Calculated properties

Compound & Symmetry & Case & Method & Result \\
\hline
CaLa$_2$Te$_3$ & P-3m1, #164 & sheared by +1.8% between the [0001] and [1-100] axes & HSE03 & calculated energy band gap 0.00 eV \\
Al$_2$As$_5$Ga$_2$In & I-4m2, #119 & - & LDA & mean atomic volume 23.6 A^3/atom \\